a-Ga-Zn-O (cation ratio Ga:Zn = 1:5), metal with a share of the trapped electrons at interstitial H (charge -1; with two electrons trapped on metals) by LAK ΔSCF on r2SCAN geometries (remark: not checked against measurements; a learned potential made the glass; without the cell's charged background, about 0.2 eV higher per unit of positive charge; most sites may ionize in a larger cell; most sites include a lasting rearrangement of the glass; most sites are probably less stable than at charge +1) → Zn 2p core-level shift (CLS) averaged over 42 Zn sites and referenced to the mean Zn binding energy in the defect-free film -0.16 eV, ΔE$_B$(Zn 2p) relative to the Zn average in the defect-free film (minimum of 42 Zn sites) -0.90 eV, Zn 2p core-level shift (CLS) from the mean Zn 2p BE of the defect-free film, maximum across the 42 sites that are Zn 0.64 eV, mean shift in Zn 2p core-electron binding energy (ΔCEBE) across the 9 sites whose first coordination shell is 2 O, measured from the Zn average in the defect-free film 0.03 eV, mean shift in Zn 2p core-electron binding energy (ΔCEBE) across the 33 sites whose first coordination shell is 3 O, measured from the Zn average in the defect-free film -0.22 eV
3.9 F per nm² adsorbed on Ir(111) bearing a (2×2) quarter-monolayer of O in fcc hollows, 1.02 nm² cell by r2SCAN+rVV10 → avg. Bader partial charge, added F on 1 Ir -0.57 e, r(F-Ir), average bond length for added F atoms bonded to 1 Ir 1.932 Å